DFT results

one hydrogen atom introduced into the amorphous Ta50Si20N30 structure, one structural model, energetically preferred site, distances to Ta: 1.91, 1.97, 2.00, 2.05 Å / r2SCAN (remark: a learned potential made the glass) / vibrational frequency of H in the fixed host (lowest of three modes): 956 cm⁻¹ / vibrational frequency of H in the fixed host (middle of three modes): 1154 cm⁻¹ / vibrational frequency of H in the fixed host (highest of three modes): 1396 cm⁻¹